At the r²SCAN on HSE06 geometries level, Si on C's site next to Ti on Si's site in 4H-SiC in P63mc (4H polytype, charge -1, spin 1/2, on the quasi-cubic site of C and the quasi-cubic site of Si, about Cs symmetry, nucleus: Si with 3 C at 1.88 to 1.89 Å and 1 Si at 2.17 Å, 3.82 Å from the atom with the most spin, mean of 2 alike) (remark: a mean over unlike nuclei or directions; the isotropic part lacks core polarization) shows an isotropic ²⁹Si hyperfine parameter A_iso of -21.8 MHz and an anisotropic part b of the silicon-29 hyperfine interaction (where A∥ = a + 2b) of -1.07 MHz.
At the PBEsol on HSE06 geometries level, substitutional bismuth in Si (charge 0, spin 1/2, about Td symmetry, nucleus: Si with 4 Si at 2.35 to 2.36 Å, 5.78 Å from the atom with the most spin, mean of 12 alike) (remark: the cell is far too small for this state; the isotropic part lacks core polarization) shows an isotropic ²⁹Si hyperfine parameter A_iso of -20.3 MHz and an anisotropic part b of the silicon-29 hyperfine interaction (where A∥ = a + 2b) of -0.12 MHz.